Calculated properties

With r2SCAN+rVV10, we obtain for RuO4 adsorbed on a full inhibitor layer of acetic acid (bound by AcOH + OH* → C2H3O2* + H2O; 3.4 per nm²) on amorphous SiO2 with 4.1 OH per nm² (1.45 nm² cell) (remark: one patch of a glass that a learned potential made; the slab has a lower form) a smallest separation between an Ru atom of the molecule and an O atom of an inhibitor of 3.20 Å, a precursor Ru height above the top non-hydrogen atom of the undisturbed layer of -1.0 Å and a Bader net charge of the adsorbate of -0.02 e.